{"formula": "InSiSe3", "sg": "C2/m, #12", "case": "Br(Se) defect, 4i site at (0.31, 0, 0.39), under the growth conditions most favorable for the defect", "xc": "r²SCAN+rVV10 with HSE06 band edges", "formation energy with Fermi level in mid gap [eV]": 0.72}
{"formula": "Li4SrP2", "sg": "R-3m, #166", "case": "Sr(Li) defect, 6c site at fractional coordinates (0, 0, 0.43), growth optimized for forming this defect", "xc": "r²SCAN with HSE06 band edges", "formation energy with Fermi level at valence band top (charge +1) [eV]": 0.06, "formation energy with Fermi level at valence band top (charge 0) [eV]": 1.68}
{"formula": "SrMg11Ag", "sg": "C2/m, #12", "case": "(110) surface, top layer Mg, then SrMg4", "xc": "r2SCAN meta-GGA", "work function [eV]": 3.42}
{"formula": "CaYRh2Zn", "sg": "Imm2", "case": "(101) surface, ending in Zn over Ca", "xc": "r2SCAN meta-GGA", "work function [eV]": 3.34}
{"formula": "4H-SiC", "sg": "P63mc", "case": "B on C's site next to a vacancy of Si", "xc": "HSE06 hybrid DFT", "remark": "B_C–v_Si can rearrange into a lower defect", "net spin moment (charge -3) [μB]": 0}
{"formula": "Sr3Ta2O8", "sg": "C2/c, #15", "case": "(110) surface, top layer SrO2, then O, from the bulk band edges", "xc": "r2SCAN meta-GGA", "electron affinity [eV]": 0.42}
{"formula": "X1 phase yttrium orthosilicate", "case": "V(O) defect, 4e site (0.29, 0.07, 0.34)", "xc": "r²SCAN with HSE06 band edges", "zero phonon line (electron capture at charge +1) [eV]": 3.34, "relaxation energy (electron capture at charge +1) [eV]": 1.35, "mean phonon energy (electron capture at charge +1) [meV]": 63, "lower bound on the Huang Rhys factor (electron capture at charge +1)": 21.4, "classical barrier to nonradiative capture (electron capture at charge +1) [eV]": 0.74, "emission peak if radiative (electron capture at charge +1) [eV]": 2.00}
{"formula": "La2MgPd4Al3", "sg": "P-4m2, #115", "case": "(001) surface, top layer half a layer of Pd, then MgAl", "xc": "r2SCAN meta-GGA", "work function [eV]": 3.69}
{"formula": "MnSbSe4", "sg": "P2/m, #10", "xc": "r²SCAN+rVV10", "layer thickness between outermost nuclei [Å]": 3.08, "layer spacing in the crystal [Å]": 5.90, "shortest contact between layers [Å]": 3.51}
{"formula": "CsCl-type YbPd", "case": "(100) surface, top layer Yb, then Pd", "xc": "r2SCAN meta-GGA", "work function [eV]": 3.18}
{"formula": "CaPdF4", "sg": "I4/mcm, #140", "case": "(112) surface, top layer F, then 2 F, from the bulk band edges", "xc": "HSE06 hybrid DFT", "ionization energy [eV]": 7.23}
{"formula": "CuNiTe", "sg": "C2/m", "xc": "r²SCAN+rVV10", "volume [Å³/atom]": 17.5}
{"formula": "ScAsSe", "sg": "Pnma, #62", "case": "(001) surface, top layer Sc, then Se", "xc": "r2SCAN meta-GGA", "tensile surface stress averaged over directions [N/m]": -0.3}
{"formula": "Cr2N", "sg": "P-31m", "case": "(0001) surface, ending in half a plane of N over Cr", "xc": "r2SCAN meta-GGA", "work function [eV]": 5.00, "measured": "Cr2N (P-31m): work function = 3.45 eV (film, 298 K, ion-plasma coating on steel, glow-discharge cleaned, contact potential difference)"}
{"formula": "Heusler Co2HfGa", "case": "(100) surface, top layer half a layer of Co, then HfGa", "xc": "r2SCAN meta-GGA", "tensile surface stress averaged over directions [N/m]": 3.4}
{"formula": "orthorhombic-I ZrO2", "sg": "Pbca", "case": "Ta on Zr's site", "xc": "HSE06 hybrid DFT", "transition level above valence band (+1/0) [eV]": 4.67, "transition level below conduction band (+1/0) [eV]": 0.71, "transition level above valence band (0/-1) [eV]": 5.15, "transition level below conduction band (0/-1) [eV]": 0.23}